Simulation summary

Compound & Space group & Case & Method & Result & observed \\
\hline
InScN$_{2}$ & P4/mmm, No. 123 & - & DFT (r2SCAN) & lowest optical phonon at the zone centre (negative if imaginary) 158.6 cm⁻¹; mean electronic relative permittivity 8.867 & - \\
monoclinic disodium carbonate & - & +3% strain along the [001] axis, no transverse cell relaxation & DFT (PBEsol) & lowest optical phonon at the zone centre (negative if imaginary) -74.32 cm⁻¹; mean electronic relative permittivity 2.356; long-wavelength refractive index (mean over directions) 1.535 & unstrained Na2CO3 (C2/m): refractive index = 1.535 (powder) \\